Calculated properties

crystal, symmetry, case, theory, remark, E_vac − EF [eV], expt.
zinc tin antimonide (ZnSnSb2), R3m, "(11-20) facet, 6.7 Å thick layer", DFT-LDA, -, 4.91, -
TaSeS, R3m, "free-standing 2D crystal, 2 monolayers", PBE+D3(BJ), doubtful, 4.58, -
MnP-type platinum silicide, -, "(001) facet, 11.9 Å thick layer", GGA-PBEsol, -, 4.77, PtSi (Pnma): work function 5.4 eV (300 K)
TiMoN, I41md, "(110) facet, 7.4 Å thick layer", GGA-PBEsol, -, 3.56, -
cobalt disilicide (CoSi2), P4/mmm, "(110) facet, 5.7 Å thick layer", GGA-PBEsol, -, 4.86, CoSi2 (Fm-3m): work function 4.4 eV
ZrRuNiSi2, I-4m2, "(100) surface, 5.8 Å film", r2SCAN+rVV10, -, 4.56, -
YAuZn4, P6/mmm, "(11-20) facet, 6.6 Å thick layer", GGA-PBE, -, 4.07, -
Ru2GeSi, P21, "(100) surface, 9.5 Å film", GGA-PBEsol, -, 4.67, -
Cs2GeI6, Fm-3m, "(111) facet, 13.1 Å thick layer", r²SCAN, -, 5.71, -
TiMoSe4, Pmma, "free-standing 2D crystal, 2 monolayers", DFT-LDA, -, 5.79, -
RhCuAl4, I422, "(100) facet, 5.9 Å thick layer", DFT-LDA, -, 4.48, -
tantalum hemicarbide (Ta2C), -, "(11-20)-oriented slab, ~8 Å thick, outermost Ta replaced by Zr", GGA-PBEsol, -, 3.15, -
C54-titanium disilicide, -, "(010) facet, 10.2 Å thick layer", GGA-PBEsol, -, 4.65, TiSi2 (Fddd): work function 3.95 eV
TiCoSi4, Amm2, "(010) facet, 5.2 Å thick layer", GGA-PBEsol, doubtful: the cell's symmetry or starting geometry may have kept it from a lower structure, 4.53, -
bismuth(III) selenide (Bi2Se3), -, "Cl_Se (6-fold site) in a sheet, with 4.76% chlorine and +1% equibiaxial strain in the sheet plane", SCAN, -, 4.43, -
1T-titanium diselenide, -, "free-standing 2D crystal, 2 monolayers", DFT-LDA, -, 5.62, -
TiVO4, I-4m2, "(100) surface, 3.8 Å film", GGA-PBE, -, 4.76, -
diiridium phosphide (Ir2P), Fm-3m, "(111) facet, 6.5 Å thick layer", GGA-PBE, -, 4.91, -
ordered In0.5Al0.5N, R-3m, "(11-20) facet, 4.6 Å thick layer", DFT-LDA, -, 4.78, -
NaAlGe, P4/nmm, "(100) facet, 10.4 Å thick layer", GGA-PBE, -, 3.48, -
PtNiSi2, Pmn21, "(010) facet, 5.4 Å thick layer", GGA-PBEsol, -, 5.07, -
BaZn2Sn2, -, "(100)-oriented slab, ~7 Å thick, outermost Ba replaced by Cs", WC, -, 3.43, -
PdNiSi2, P21/m, "(001) surface, 17.5 Å film", r²SCAN, -, 4.67, -
silicon carbide (SiC), P63/mmc, "(11-20) facet, 8.6 Å thick layer", GGA-PBE, -, 5.37, "SiC (phase not stated): work function 3.5 eV (effective Richardson value, thermionic emission)"
HfTe2, P-3m1, "sheet, 2 layers", vdW-DF-cx, -, 4.88, -
IrPt, -, "(010)-oriented slab, with a thickness of about 8 Å", r²SCAN, -, 5.61, -
tin antimonide (SnSb), Pmna, "(100) facet, 12.0 Å thick layer", PBE+D3, -, 4.08, -
1T-PtSSe, -, "free-standing 2D crystal, 3 monolayers", DFT-LDA, doubtful, 5.82, -
MoGeSi, I4mm, "(110) facet, 6.8 Å thick layer", GGA-PBE, -, 4.32, -
CoAl2, -, "(001)-oriented slab, ~8 Å thick, outermost Al replaced by Ga", GGA-PBE, -, 4.13, -
η-AuSn4, Ccce, "(001) facet, 13.1 Å thick layer", r²SCAN, -, 4.37, -
Mo6C5, C2/m, "(110) facet, 13.2 Å thick layer", DFT-LDA, -, 4.04, -